amorphous InGaZnO4, O atom (bonded to 1 In, 1 Ga and 1 Zn; 3.05 Å from the defect) at interstitial H (charge -1; as H on metal; nearest metals Ga at 1.8 Å, In at 1.9 Å, Ga at 2.7 Å, Zn at 3.0 Å and In at 3.1 Å)
functional: r2SCAN
remark: not checked against measurements; a learned potential made the glass; usually not the lowest form at this charge; without the cell's charged background, about 0.2 eV higher per unit of positive charge; with the core hole its sign may differ
initial-state contribution to the O 1s binding energy shift from the average over O atoms in the defect-free film: -0.03 eV
O 1s binding energy shift in the initial-state approximation, relative to the same atom without the defect: 0.09 eV